KMnVF6 (P312), (0001) plane strained biaxially by -3%, remaining dimensions unchanged | PBEsol | maximum atom-resolved spin moment: 4.504 μ_B | strain energy: 10.29 meV/atom | ⟨σ∥⟩ (tension positive): -3.545 GPa
ZrNb2Si2C5 (P3m1), P3m1 order with 10% unlike pairs | HSE06 (remark: doubtful: it includes the strain energy of another functional's geometry) | relative energy vs. the P3m1 ordering with 20% heteroatomic pairs: 0.712 meV/atom
NaTaO2 (R3m) | DD-r²SCANH | calculated minimum direct band gap: 2.970 eV
C14H10N4S4 (C2/m), -2.4% axial strain in the [001] direction | rVV10 | DOS near EF (about ±0.4 eV): 0.177 states/eV per atom | strain energy: 1.176 meV/atom | tension-positive uniaxial stress: -1.598 GPa
WCrSi4C6 (P3m1), +2.4% (0001) biaxial strain | r²SCAN+SOC | total magnetic moment per atom: 0.17 μB per atom
ordered CdSn0.5Ge0.5P1.5As0.5 (Pc) | PBEsol | mean atomic volume: 24.5 Å3/atom
SrMnP (P4/nmm) | HSE06 | calculated band gap: 0.00 eV
ordered MgGeP1.5As0.5 (Pm), -2% axial strain in the [001] direction | SevenNet-0 (machine-learned potential) | strain energy: 1.236 meV/atom | tension-positive uniaxial stress: -0.832 GPa